Simulation summary

DFT-PBEsol predicts that Y5N (space group R-3m, rhombohedral) has an electronic density of states near the Fermi level (within about 0.4 eV) of 1.072 states/eV per atom.

DFT (LDA) gives Ca4LaY3Te8 (space group R-3m) an electronic density of states near the Fermi level (within about 0.4 eV) of 0.430 states/eV per atom.

HSE12s predicts that C incorporated on the N sublattice (CN) (site 1 of 7) in Ti4Hf3N7 (space group I4mm, tetragonal) (C doping level: 14.3%) has an electronic density of states near the Fermi level (within about 0.4 eV) of 0.273 states/eV per atom.

DFT-PBEsol predicts that InFe8 (space group C2/m, monoclinic) has an electronic density of states near the Fermi level (within about 0.4 eV) of 0.964 states/eV per atom, a spin polarisation of the electronic states near the Fermi level of -2.89 % and a largest local spin magnetic moment μ_spin of 2.398 μB.

DFT-r2SCAN predicts that AlAgMo3Nb3 (space group R3, rhombohedral) has an electronic density of states near the Fermi level (within about 0.4 eV) of 1.025 states/eV per atom.

HSEsol gives a neutral interstitial C atom (C_{i}) in Al3AuSc2 (space group R-3m, rhombohedral) (simulation box of 24 atoms) an electronic density of states near the Fermi level (within about 0.4 eV) of 0.442 states/eV per atom.

DFT-HSE06 predicts that B2 ZnYb has an electronic density of states near the Fermi level (within about 0.4 eV) of 0.552 states/eV per atom.

DFT-PBEsol predicts that Rh incorporated on the Fe sublattice (RhFe) in FeCo (space group Pm-3m, cubic) (1/16 substitution) has an electronic density of states near the Fermi level (within about 0.4 eV) of 0.841 states/eV per atom, a spin polarisation of the electronic states near the Fermi level of -60.40 % and a largest local spin magnetic moment μ_spin of 2.710 μB.

MS1 predicts that a neutral Ba vacancy (next to 2 Al and 10 Ga) in Ba2Ga3Al (space group Fmmm) (24-atom cell) has an electronic density of states near the Fermi level (within about 0.4 eV) of 0.641 states/eV per atom.

r2SCAN+SOC gives Pb incorporated on the Si sublattice (PbSi) in L12 Ni3Si (1/8 substitution) an electronic density of states near the Fermi level (within about 0.4 eV) of 0.628 states/eV per atom.

DFT-HSE06 gives Cl substituting for S in Zr2AgS4 (space group Fd-3m) (1 in 32) an electronic density of states near the Fermi level (within about 0.4 eV) of 0.331 states/eV per atom.

r2SCAN+rVV10 predicts that Ga substituting for Hg in HgGeTe (space group P3m1) (25% Ga) has an electronic density of states near the Fermi level (within about 0.4 eV) of 0.321 states/eV per atom.

DFT-PBEsol gives Cu incorporated on the Mo sublattice (CuMo) in alpha-MoB2 (Cu doping level: 25%) an electronic density of states near the Fermi level (within about 0.4 eV) of 0.420 states/eV per atom.

DFT-PBEsol gives Y6Sb5Se (space group C2/m, monoclinic) an electronic density of states near the Fermi level (within about 0.4 eV) of 0.211 states/eV per atom, a polycrystalline shear modulus in the Voigt-Reuss-Hill approximation of 40.56 GPa, an E_VRH of 101.5 GPa, a polycrystalline Poisson's ratio ν (Hill average) of 0.251, a longitudinal sound velocity v_l (polycrystalline) of 4.473 km/s and a polycrystalline transverse sound velocity of 2.579 km/s.

DFT-PBEsol predicts that Zn substituting for Cu in Au5CuBi (space group P4/mmm) (1 in 4) has an electronic density of states near the Fermi level (within about 0.4 eV) of 0.361 states/eV per atom.

N12 predicts that TiMo3 (space group Immm) has an electronic density of states near the Fermi level (within about 0.4 eV) of 0.722 states/eV per atom.

DFT-r2SCAN gives Ga incorporated on the In sublattice (GaIn) in InAg2Mg2 (space group P4/mbm, tetragonal) (1/6 substitution) (remark: doubtful) an electronic density of states near the Fermi level (within about 0.4 eV) of 0.253 states/eV per atom.

HISS gives Pd2PtTi (space group P4/mmm, tetragonal) (remark: doubtful: the average over energy may be far from the value at the Fermi level itself, and can even change the other way) an electronic density of states near the Fermi level (within about 0.4 eV) of 0.295 states/eV per atom.

DFT-PBEsol gives Co incorporated on the Ir sublattice (CoIr) in PdIr2Y3 (space group Cmmm, orthorhombic) (Co doping level: 25%) an electronic density of states near the Fermi level (within about 0.4 eV) of 0.521 states/eV per atom, a spin polarisation of the electronic states near the Fermi level of -4.81 %, a total magnetic moment per cell of 0.437 μB and a largest local spin magnetic moment μ_spin of 0.644 μB.

DFT-PBEsol gives Ca incorporated on the Y sublattice (CaY) in NiRuY2 (space group P4/mmm, tetragonal) (1/16 substitution) an electronic density of states near the Fermi level (within about 0.4 eV) of 0.469 states/eV per atom.

HISS gives ThSiSe (space group I4/mmm, tetragonal) (remark: doubtful) an electronic density of states near the Fermi level (within about 0.4 eV) of 0.097 states/eV per atom.

DFT-r2SCAN predicts that Fe incorporated on the Zn sublattice (FeZn) in ZnSc4N3 (space group P6_3/mmc, hexagonal) (Fe doping level: 16.7%) has an electronic density of states near the Fermi level (within about 0.4 eV) of 0.345 states/eV per atom, a spin polarisation of the electronic states near the Fermi level of -24.79 %, a total magnetic moment per cell of 2.982 μB and a largest local spin magnetic moment μ_spin of 2.988 μB.

DFT-PBEsol predicts that a neutral Ge-site vacancy (VGe) (6-fold site) in Ni3ZrGe2Si2 (space group Pm, monoclinic) (simulation box of 32 atoms) has an electronic density of states near the Fermi level (within about 0.4 eV) of 0.483 states/eV per atom.

DFT-r2SCAN predicts that Al4N2PAs (space group R3m) has an electronic density of states near the Fermi level (within about 0.4 eV) of 0.074 states/eV per atom.